Simulation summary

Within LAK on r²SCAN geometries, an In atom (neighbours O at 2.10, 2.15, 2.17, 2.25, 2.27 and 2.54 Å; nearest metal Ga at 3.00 Å; 3.88 Å from the defect) at an O vacancy holding one H (charge 0; as H on metal; the missing O was bonded to 1 In, 1 Ga and 1 Zn; nearest metals Ga at 1.8 Å, Zn at 2.1 Å, In at 2.5 Å, Zn at 2.7 Å and Zn at 3.2 Å) in amorphous InGaZnO4 (remark: not checked against measurements; a learned potential made the glass; it may ionize in a larger cell; the isotropic part lacks core polarization; this form is never the stable one in HSE06) is found to have a ¹¹⁵In Fermi contact hyperfine coupling of 178 MHz, a weakest principal hyperfine coupling to the indium-115 nucleus of 174 MHz, an intermediate-magnitude principal value of the ¹¹⁵In hyperfine tensor of 175 MHz and a principal hyperfine parameter A$_{ii}$ of ¹¹⁵In (largest in magnitude) of 186 MHz.